Calculated properties

compound & space group & case & theory & remark & result \\
\hline
amorphous gallium zinc oxide with an atomic Ga:Zn ratio of 5:1 & - & O atom (neighbours Ga at 1.86 Å (which has 4 O), Ga at 1.89 Å (3 O), Ga at 1.91 Å (5 O); 3.21 Å from the defect) at an O vacancy (charge +1; the missing O was bonded to 3 Ga; nearest metals Ga at 1.6 Å, Ga at 1.7 Å, Ga at 2.6 Å, Ga at 3.3 Å and Ga at 3.4 Å) & HSE06 on r2SCAN geometries & a learned potential made the glass; the structure isn't a minimum in HSE06; this form is never the stable one in HSE06 & s-orbital spin population in the atom's PAW sphere 0.002 electrons; p-projected spin density integrated over the atomic PAW sphere 0.043 electrons \\
bare Co(0001) surface & - & reaction HfCl4 → HfCl3* + Cl* at a full inhibitor layer of acetylacetone (enol) (bound by Hacac → C5H7O2* + ½ H2; 2.7 per nm²), less one molecule per cell,, slab cell with a surface area of 1.47 nm² & optB88-vdW//r2SCAN+rVV10 & not checked against measurements; from a constrained structure, not a true saddle & ΔE‡ relative to the separated reactants -1.57 eV; E$_a$ from the adsorbed state 0.46 eV; ΔE‡ shift of the TS level by the inhibitor (inhibited − uninhibited, best site on each) 0.19 eV \\
unsupported 4-cation-layer ZrO$_2$ (101) slab cleaved from the tetragonal P42/nmc phase & - & indexed with a = 3.6 Å, b = 3.6 Å, c = 5.2 Å, no adsorbates & r2SCAN+rVV10 & not checked against measurements & surface energy σ (mean of both faces) 1.5 J m⁻²; ΔE vs. bulk monoclinic (P21/c) 577.8 meV per cation; E(parent bulk) − E(monoclinic P21/c bulk) 60.9 meV per cation; magnitude of the vacuum-level offset between the two faces 0.00 eV \\
a-SiO$_2$ with 4.1 F/nm² & - & ligand transfer F* + SiCl4 → Cl* + SiFCl3, which hands Cl to a top Si atom (originally bonded to 3 O and 1 F), A = 1.45 nm² per surface cell & r2SCAN+rVV10 & one patch of a glass that a learned potential made & q$_{Bader}$(F, reacting atom) at the TS -0.89 e; q$_{Bader}$(Cl, reacting atom) at the TS -0.73 e \\
SnO$_2$:Sb (P42/mnm, 3.12% of Sn sites, [Sb] = 8.6×10²⁰ cm⁻³) & - & periodically repeated neutral dopants, lattice constants fixed at the undoped r2SCAN values & DFT (r2SCAN) & the same calculation in HSE06 missed its lab check & change in the electron optical mass on including SOC (rigid bands of the undoped host filled with as many electrons) 0.0 % \\
gaseous GaHMeCl & - & name: chlorohydrido(methyl)gallium & CCSD(T)//ωB97X-D3(BJ) & not checked against measurements & adiabatic ionization potential 9.87 eV; adiabatic electron affinity 0.54 eV; anion vertical detachment energy 1.56 eV \\
hafnon (HfSiO$_4$) & - & P$_\text{Si}$ defect, charge +1, atom: Si with 4 O at 1.62 to 1.63 Å, 3.6 Å from the defect & PBEsol ΔSCF on r2SCAN geometries & such values missed their lab check; the frozen core may make Si's shifts 10 to 20% too large & Si 2p core-level shift relative to the perfect crystal 0.27 eV \\
WO$_2$Cl$_2$* + H* → WO$_2$Cl* + HCl* step on the (110) surface of W & - & - & optB88-vdW//rev-vdW-DF2 & the same calculation in rev-vdW-DF2 missed its lab check; a pose with a barely broken bond is lower; probably too high; no saddle, and the path may rise further & E$_a$ along the proposed path (from separately adsorbed reactants) 2.09 eV \\
Si–O scission (cluster: Si(CH$_3$)(OH)$_2$-OSiH$_3$, model for: low-k SiCOH, etchant: aq. H$_3$PO$_4$ with H$_3$O⁺) & - & 3 extra explicit H2O, preassociated etchant at 1 mol/L, alternative to the lowest path found, direct route, no adduct & ωB97M-V/C-PCM//B3LYP-D4 & this method missed its lab check & ΔG‡ at 25 °C (maximum rise in G from the reactants or any prior minimum) 80.7 kJ/mol \\
a-Al$_2$O$_3$/ZnO(11$\bar{2}$0) & - & mean line of the regular O atoms inside the amorphous Al2O3 in a stack & HSE06 ΔSCF & one small model of the interface; includes this model's interface dipole & O 1s XPS binding energy from the valence-band edge of ZnO, calibrated with one measured peak 528.71 eV \\
tetragonal P42/nmc HfO$_2$ with Ca substituting 9.38% of the cation sites and charge-compensating vacancies on 4.69% of the O sites & - & fully relaxed, single Hf$_{29}$Ca$_3$O$_{61}$ SQS & r2SCAN+rVV10 & not checked against measurements; the tetragonal cell is distorted, and is tetragonal only on average; the cell is held, and may deform if free; nearer to cubic than to tetragonal & mean high-frequency relative permittivity 4.57 \\
Ti5Si3 & P63/mcm & Ta on Si's site, rich limits set by the pure elements or spontaneous vacancies, ignoring other compounds & DFT (r2SCAN) & not checked against measurements & dissolution energy of Ta from bulk Ta (Ti-rich) 1.54 eV; dissolution energy of Ta from bulk Ta (Si-rich) 3.71 eV \\
bare Ru(0001) versus AlN(0001), with NH2 on three in four of the top Al atoms and NH3 on the rest & - & initial uptake of tricarbonyl(trimethylenemethane)ruthenium after the inhibitor butylphosphonic acid (100 Pa; a layer with a one-molecule gap in each cell wherever it stays), precursor at 10 Pa & transition-state theory on r2SCAN+rVV10 (no better than guessing on published processes) & this method missed its lab check on sticking probabilities; first steps on ideal surfaces, not a film's selectivity; this approach missed its lab check on selectivity; uptake on AlN may be too low; uptake on Ru(0001) is rough & log10 of the Ru(0001)/AlN uptake rate ratio at 150 °C -3.5; log10 of the Ru(0001)/AlN uptake rate ratio at 250 °C -3.1 \\
amorphous InGaZnO4 of low density (5.53 g/cm³) & - & In atom (bonded to 5 O and 1 H; to 5 O without the defect; 2.06 Å from the defect) at interstitial H (charge -1; as H on metal; nearest metals In at 1.8 Å, In at 2.1 Å, Zn at 2.9 Å, In at 3.4 Å and In at 3.5 Å) & DFT (r2SCAN) & such values missed their lab check, which had only other elements; a learned potential made the glass; usually not the lowest form at this charge & C_Q (e²qQ/h) of ¹¹⁵In -161 MHz; quadrupole asymmetry parameter η 0.73 \\
the gas-phase dissociation AlMe(hfac)⁺ → Al(hfac)⁺ + CH3 & - & hfac: hexafluoroacetylacetonato & ωB97M-V//ωB97X-D3(BJ) & not checked against measurements & ΔE$_{diss}$(0 K) 3.97 eV \\
atomic N adsorbed on Hf/N-terminated HfN(100) & - & - & RPBE//rev-vdW-DF2 & the same calculation in rev-vdW-DF2 missed its lab check; the program warned about an electronic state & formation energy w.r.t. NH$_3$(g) + H$_2$(g) 1.41 eV \\
diffusion of the pair of substitutional S and a vacancy on Rh sites in bulk CsCl-type RhAl & - & - & RPBE & not checked against measurements & migration activation energy 3.08 eV \\
fluorinated (111) facet of bixbyite In$_2$O$_3$ carrying 3.4 F per square nanometre & - & ligand transfer F* + SOCl2 → Cl* + SOFCl, which hands Cl to a top In atom (originally bonded to 3 O and 3 F), A = 1.78 nm² per surface cell & ωB97M-V//r2SCAN+rVV10 & not checked against measurements; the product has a lower form & E$_{rxn}$, isolated reactants to isolated products 0.88 eV; reaction energy of the product desorption step 0.72 eV \\
Rh3 Ti1 & Pm$\bar{3}$m, cubic & single-crystalline, specularity parameter p = 0, average over crystal orientations & RPBE + a Boltzmann size-effect model & not checked against measurements; its bulk resistivity comes from a calculation that missed its lab check & film resistivity ρ at t = 5 nm, T = 295 K 21.2 μΩ-cm; film resistivity ρ at t = 10 nm, T = 295 K 17.5 μΩ-cm; film resistivity ρ at t = 20 nm, T = 295 K 15.6 μΩ-cm; film resistivity ρ at t = 50 nm, T = 295 K 14.5 μΩ-cm \\
wurtzite Al0.75Sc0.25N with Zn on 8.33% of the cation sites and Hf on 8.33% of the cation sites & - & stress-free, one quasi-random Al28Sc12Hf4Zn4N48 cell & r2SCAN+rVV10 & - & c-axis longitudinal acoustic velocity with piezoelectric stiffening 7.75 km/s \\
beta-Ga$_2$O$_3$ & C2/m, monoclinic & Li$_\text{Ga}$ defect, lowest formation energy configuration for each q & DFT (r2SCAN) & not checked against measurements & minimum eigenvalue of the elastic dipole tensor P(q = -2), electron chemical potential at the VBM (positive for a defect that expands the host) 3.2 eV; P$_2$ (principal elastic dipole components ordered P$_1$ ≤ P$_2$ ≤ P$_3$, positive = expansive), q = -2, E$_F$ = E$_{VBM}$ 4.0 eV; largest principal value of the elastic dipole tensor in charge state -2 with the Fermi level at the VBM (positive for lattice expansion) 4.3 eV \\
amorphous Al$_2$O$_3$ with 7.2×10¹⁴ OH/cm² & - & 1,2,4-triazole adsorbed, slab cell with a surface area of 1.11 nm² & HSE06-D3(BJ)//r2SCAN+rVV10 & not checked against measurements; includes a surface proton's move; one patch of a glass that a learned potential made; the slab has a lower form & energy change on adsorption of the intact molecule (negative if bound) -1.58 eV \\
Ir–CH$_2$CHCH bond cleavage in adsorbed Ir(CH$_2$CHCH), giving Ir* + CH$_2$CHCH*, on Ir(111) & - & - & harmonic transition-state theory on RPBE//rev-vdW-DF2 & the saddle has no imaginary mode on a rigid slab & log10 of the forward rate coefficient in s⁻¹ at 200 °C 0.0; log10 of the forward rate coefficient in s⁻¹ at 300 °C 2.1; log10 of the forward rate coefficient in s⁻¹ at 400 °C 3.6; log10 of the reverse rate coefficient in s⁻¹ per surface site at 300 °C, for unit coverages of the reacting species 6.3 \\
gas-phase dissociation ZnMe(NMe2)⁻ → Zn(NMe2) + CH3⁻ & - & - & ωB97M-V//ωB97X-D3(BJ) & not checked against measurements; the ion is at best metastable & ΔE$_{diss}$(0 K) 2.90 eV \\
gas-phase abstraction Ir(acac)(cod) + H → Ir(CH3C(O)CHC(CH2)O)(cod) + H2 & - & acac: acetylacetonate, cod: 1,5-cyclooctadiene & ωB97M-V//ωB97X-D3(BJ) & this method missed its lab check on activation energies & 298 K activation enthalpy for the doublet channel measured from the separated-reactant asymptote 29.4 kJ/mol \\
thermal ALD cycle Ru(CH$_2$CHCHCH$_2$)(CO)$_3$ / purge / O$_3$ / purge for Ru on Ru(0001) & - & doses: 10 Pa for 2 s then 100 Pa for 10 s, with 5 s purges & a mean-field microkinetic model on RPBE//rev-vdW-DF2 (worse than guessing on published processes) & this model missed its lab check; the precursor already loosens a ligand as it lands; the model has no sink for the precursor's carbon, so any that stays limits growth; no sign that the precursor is stable & maximum deposition temperature within the ALD window, scanned from 50 to 400 °C 400 °C \\
CF$_3$⁺ + C$_2$H$_5$ + 2e⁻ channel in electron ionization of gas-phase CF$_3$CH$_2$CH$_3$ & - & parent molecule: 1,1,1-trifluoropropane & ωB97M-V//ωB97X-D3(BJ) & - & minimum energy thermochemically required for the reaction at 0 K 13.28 eV \\
monoclinic (P21/c) HfO2 with Y on 6.25% of the cation sites and Nb on 6.25% of the cation sites & - & clamped to the polar phase's (001) plane at -2% biaxial strain, in its own lowest orientation, one quasi-random Hf28Y2Nb2O64 cell & DFT-LDA & not checked against measurements & direction-averaged clamped-strain static permittivity 17.4; static relative permittivity perpendicular to the film plane, strain held fixed, long axis along the normal and twofold axis lying in the plane 14.7; mean high-frequency relative permittivity 5.12; ε$_{min}$^S (static, smallest principal value) 14.4; intermediate principal static κ at fixed strain 18.3; maximum principal static dielectric constant, strain-clamped 19.4 \\
hexagonal Ni$_3$Sn & - & single-crystalline, specularity parameter p = 0, average over crystal orientations & RPBE + a Boltzmann size-effect model & not checked against measurements; its bulk resistivity comes from a calculation that missed its lab check & square-wire resistivity at 295 K and 5 nm linewidth 51.1 μΩ-cm; square-wire resistivity at 295 K and 10 nm linewidth 33.3 μΩ-cm; square-wire resistivity at 295 K and 20 nm linewidth 24.3 μΩ-cm; square-wire resistivity at 295 K and 50 nm linewidth 18.9 μΩ-cm \\
gaseous Mo(CO)(PMe3) & - & name: carbonyl(trimethylphosphine)molybdenum & PBE0-D3(BJ)//ωB97X-D3(BJ) & - & E$_{el}$(quintet) − E$_{el}$(triplet) 0.20 eV \\
bare Mo(110) & - & reaction C2F3O* → CF3* + CO* at a full inhibitor layer of CF3COOH (bound by CF3COOH → C2OF3* + O* + ½ H2; 3.9 per nm²), 1.54 nm² cell & transition-state theory on optB88-vdW//r2SCAN+rVV10 & r2SCAN+rVV10 missed its lab check on layers' densities and losses & Arrhenius parameter E$_a$ for the forward rate constant at 250 °C 1.77 eV; common logarithm of the forward-reaction rate coefficient in s⁻¹ at 250 °C -3.9; log10 of the site-normalised forward rate (s⁻¹) at 250 °C, reverse step neglected -3.9 \\
initially bare AlN(10-10), after adsorbing 1.1 HCl per nm² & - & reaction HCl(g) → HCl(surface, split or whole), 0.93 nm² cell & RPA@PBEsol//r2SCAN+rVV10 & not checked against measurements & coverage-averaged reaction energy, 0 → this coverage -3.30 eV \\